Simulation summary

Calculations on the etch step (*F)(*O)2(*OH)GaF2 → the surface without it + GaF3(g) (GaF3 leaving; once the site has reacted with 3 HF) on bare β-Ga2O3(010) (1.37 nm² cell) with HSE06-D3(BJ)//r²SCAN+rVV10 (remark: other bonds change too; the surface is metastable, as it has a lower form) yield a calculated gap of the thin slab with its surface states (after the step, with any gaseous product gone) of 3.03 eV, a highest occupied level of the slab (after the step, with any gaseous product gone, relative to vacuum) of -7.04 eV and a lowest unoccupied level of the slab (after the step, with any gaseous product gone, relative to vacuum) of -4.01 eV.
With HSE06-D3(BJ)//r²SCAN+rVV10, we obtain for the reaction Zn(C2H5)2(g) → ZnC2H5* + C2H5* (dissociative adsorption; ZnC2H5 goes to the P atom and C2H5 to the In atom) at two top atoms that face each other across a trough (bare In and bare P) on clean (110)-oriented InP surface (1.47 nm² cell) (remark: its k-points omit Γ, so the gap may be too wide) a calculated gap of the thin slab with its surface states (before the step) of 2.37 eV, a highest occupied level of the slab (before the step, relative to vacuum) of -5.83 eV, a lowest unoccupied level of the slab (before the step, relative to vacuum) of -3.46 eV, a calculated gap of the thin slab with its surface states (at the transition state) of 2.38 eV and a calculated gap of the thin slab with its surface states (with the products adsorbed) of 2.31 eV.
Calculations on the reaction O-H* + Si(NMe2)4 → O-Si(NMe2)3* + HNMe2 (first ligand exchange) on α-cristobalite SiO2(101) with 4.9 single silanols per nm² (1.63 nm² cell) with HSE06-D3(BJ)//r²SCAN+rVV10 yield a calculated gap of the thin slab with its surface states (before the step) of 7.75 eV, a highest occupied level of the slab (before the step, relative to vacuum) of -9.20 eV, a lowest unoccupied level of the slab (before the step, relative to vacuum) of -1.44 eV, a calculated gap of the thin slab with its surface states (at the transition state) of 4.92 eV, a calculated gap of the thin slab with its surface states (after the step, with any gaseous product gone) of 4.98 eV and a highest occupied level of the slab (after the step, with any gaseous product gone, relative to vacuum) of -5.76 eV.
With HSE06-D3(BJ)//r²SCAN+rVV10, we obtain for the etch step *GaCl + HCl(g) → *GaCl-Cl + H (on 1 Sb) (HCl splitting its H-Cl bond; once the site has reacted with 1 HCl) on pristine GaSb(110) (1.58 nm² cell) (remark: its k-points omit Γ, so the gap may be too wide; the saddle covers only a later part of the step) a calculated gap of the thin slab with its surface states (at the transition state) of 1.66 eV.
Calculations on the etch step *Al + *OH + HCl(g) → *Al-Cl + H2O(g) (HCl turning OH into H2O; once the site has reacted with 1 HCl) on clean α-Al2O3(1-102) surface (1.22 nm² cell) with HSE06-D3(BJ)//r²SCAN+rVV10 (remark: the saddle covers only a later part of the step) yield a calculated gap of the thin slab with its surface states (at the transition state) of 5.56 eV.
With r²SCAN+rVV10, we obtain for the etch step (*Ge)2(*GeH)Ge(OCH3) + HCl(g) → (*Ge)2GeCl(OCH3) + *GeH2 (HCl breaking the Ge-Ge dimer bond) on hydrogen-passivated Ge(100)-2×1 surface with one hydrogen atom on each dimer atom (1.28 nm² cell) (remark: its k-points omit Γ, so the gap may be too wide) a calculated gap of the thin slab with its surface states (before the step) of 1.38 eV, a calculated gap of the thin slab with its surface states (at the transition state) of 1.27 eV and a calculated gap of the thin slab with its surface states (with the products adsorbed) of 1.48 eV.
Calculations on the etch step *GaCl2 + HCl(g) → *GaCl2-Cl + H (on 1 As), where Cl is shared with Ga (HCl splitting its H-Cl bond; once the site has reacted with 2 HCl) on pristine In0.5Ga0.5As(110) (1.46 nm² cell) with r²SCAN+rVV10 (remark: its k-points omit Γ, so the gap may be too wide; the alloy is an ordered stand-in; the molecule first splits at other atoms; the reference surface relaxed to a lower form; the saddle covers only a later part of the step; the site starts with other ligands than the equation's) yield a calculated gap of the thin slab with its surface states (at the transition state) of 1.44 eV.
Calculations on the etch step (*C)2SiH2 + H(g) → (*C)SiH3 + *C• (H• breaking the Si-C back bond, from the Si side; once the site has reacted with 1 H2) on 4H-SiC(0001), with one H on each top Si atom (0.98 nm² cell) with r²SCAN+rVV10 (remark: on the hexagonally stacked one of this polytype's two terraces) yield a calculated gap of the thin slab with its surface states (with the products adsorbed) of 1.64 eV.
With HSE06-D3(BJ)//r²SCAN+rVV10, we obtain for the reaction O-Zr(OtBu)3* + H2O → O-Zr(OH)(OtBu)2* + tBuOH (co-reactant's ligand exchange; following O-H* + Zr(OtBu)4 → O-Zr(OtBu)3* + tBuOH; the grafted Zr is bonded to two O of the surface) on hydroxylated m-ZrO2(-111) surface with 4.5 nm⁻² of bridging OH (1.33 nm² cell) a calculated gap of the thin slab with its surface states (before the step) of 5.48 eV, a highest occupied level of the slab (before the step, relative to vacuum) of -6.69 eV, a lowest unoccupied level of the slab (before the step, relative to vacuum) of -1.22 eV, a calculated gap of the thin slab with its surface states (at the transition state) of 5.44 eV, a calculated gap of the thin slab with its surface states (after the step, with any gaseous product gone) of 5.50 eV and a highest occupied level of the slab (after the step, with any gaseous product gone, relative to vacuum) of -6.73 eV.
Calculations on the etch step (*N)(*O)2Si(OH) + H2O(g) → (*N)(*O)Si(OH)2 + *OH (H2O breaking the Si-O back bond) on amorphous Si2N2O with NH2, OH and NH surface densities of 1.7, 3.4 and 3.4 nm⁻², respectively (at the Si that starts bonded to O at 1.62, O at 1.63, O at 1.63 and N at 1.71 Å, whose 1.63 Å bond breaks, 1.18 nm² cell) with HSE06-D3(BJ)//r²SCAN+rVV10 (remark: its edge-sharing tetrahedra may be unusually reactive; one patch of a glass that a learned potential made; one site of one small amorphous model; the surface is metastable, as it has a lower form) yield a calculated gap of the thin slab with its surface states (with the products adsorbed) of 4.80 eV.
Calculations on the reaction PH3(g) + Cl* → PH2* + HCl(g) (exchange with a surface group; the molecule's H atom bonds to the surface group's Cl atom, and the rest of the molecule stays on the surface) at a surface Ga atom on otherwise clean GaP(001) 2×4 surface with mixed dimers (a neighbouring P bears H, 2.36 nm² cell) with HSE06-D3(BJ)//r²SCAN+rVV10 (remark: its k-points omit Γ, so the gap may be too wide) yield a calculated gap of the thin slab with its surface states (before the step) of 1.93 eV, a highest occupied level of the slab (before the step, relative to vacuum) of -5.40 eV, a lowest unoccupied level of the slab (before the step, relative to vacuum) of -3.47 eV, a calculated gap of the thin slab with its surface states (at the transition state) of 1.87 eV, a calculated gap of the thin slab with its surface states (after the step, with any gaseous product gone) of 1.84 eV and a highest occupied level of the slab (after the step, with any gaseous product gone, relative to vacuum) of -5.06 eV.
Calculations on a neutral Bi atom on Si's site in hydrogen-covered Si(001) (2×1 reconstruction, lateral strain −3.0%) (2.22 nm² cell) with HSE06-D3(BJ)//r²SCAN+rVV10 (remark: a state is metallic, and so sensitive to the k-mesh; its electronic state is in doubt; its k-points omit Γ, so the gap may be too wide) yield a calculated gap of the thin slab with its surface states (with Bi in the sixth atomic layer) of 0.06 eV and a calculated gap of the thin slab with its surface states (with Bi in the ninth atomic layer) of 0.07 eV.
With HSE06-D3(BJ)//r²SCAN+rVV10, we obtain for the etch step *YF3 + *O + HF(g) + HF(g) → *YF3-F + *O-H + HF(g) (HF splitting its H-F bond over YF3 and O, with a second HF as the proton's relay) on bixbyite Y2O3(111) with a fluorinated surface holding 9.3 F per nm² (1.94 nm² cell) (remark: one edge is a state of the slab's back; the surface has many forms, and lower ones may exist) a calculated gap of the thin slab with its surface states (before the step) of 4.44 eV, a highest occupied level of the slab (before the step, relative to vacuum) of -6.30 eV, a lowest unoccupied level of the slab (before the step, relative to vacuum) of -1.87 eV, a calculated gap of the thin slab with its surface states (after the step, with any gaseous product gone) of 4.45 eV, a highest occupied level of the slab (after the step, with any gaseous product gone, relative to vacuum) of -6.48 eV and a lowest unoccupied level of the slab (after the step, with any gaseous product gone, relative to vacuum) of -2.03 eV.